Simulation summary

Crystal	System	Functional	Remark	Result
IrCp(cod)/H2 thermal ALD process for Ir on Ir(211)	doses: 10 Pa for 2 s then 100 Pa for 10 s, with 5 s purges, cod: 1,5-cyclooctadiene	a mean-field microkinetic model on RPBE//rev-vdW-DF2 (worse than guessing on published processes)	this model missed its lab check; every site acts as a step edge in the model; the precursor already loosens a ligand as it lands; the model has no sink for the precursor's carbon, so any that stays limits growth; self-limited growth	net Ir deposition per ALD cycle at 300 °C 0.32 atoms/nm²; net Ir deposition per ALD cycle at 400 °C 0.20 atoms/nm²
thermal atomic layer deposition of IrAl by sequential pulses of IrF6 and AlH3(N(CH3)3) on the Al/Ir-terminated IrAl(110) surface	doses: 10 Pa for 2 s then 100 Pa for 10 s, with 5 s purges	a mean-field microkinetic model on RPBE//rev-vdW-DF2 (worse than guessing on published processes)	this model missed its lab check; some by-products' volatility is assumed; saturation is unsure, as dense layers rebuild the surface; the cycles deposit an excess of the co-reactant's metal, off the film's composition, with solid C favoured; the amount may depend on the film's assumed reach; the co-reactant alone keeps depositing its own metal; not yet steady; the outcome rests on a by-product's vapour pressure, which is very unsure	net Ir deposition per ALD cycle at 200 °C 0.77 atoms/nm²